DFT results

Formula & Space group & System & Functional & Remark & Surface energy [J/m2] \\
\hline
ZrNiSi(100) slab & Imm2 & slab thickness = 9.8 Å & hybrid DFT (HSE06) & doubtful: it includes the strain energy of another functional's geometry & 2.35 \\
PbTiO3(010) slab & C2/m & slab thickness = 7.6 Å & r2SCAN+rVV10 & - & 0.74 \\